GGA-PBEsol gives MoNi (P-6m2) (remark: without LO-TO splitting) a maximum zone-center phonon frequency (no LO-TO splitting) of 262 cm⁻¹.

GGA-PBE predicts that ordered Zr0.5Hf0.5O2 (P-4m2) (+2% biaxial strain parallel to (001)) (remark: without LO-TO splitting) has a maximum zone-center phonon frequency (no LO-TO splitting) of 614 cm⁻¹.

SevenNet-0 (machine-learned potential) predicts that LaTiSc2O6 (P-3m1) (remark: without LO-TO splitting) has a maximum zone-center phonon frequency (no LO-TO splitting) of 662 cm⁻¹.

PET-OMat-S (machine-learned potential) gives TiAu (Pm-3m) (on the lattice of TiPt) (remark: without LO-TO splitting) a maximum zone-center phonon frequency (no LO-TO splitting) of 175 cm⁻¹.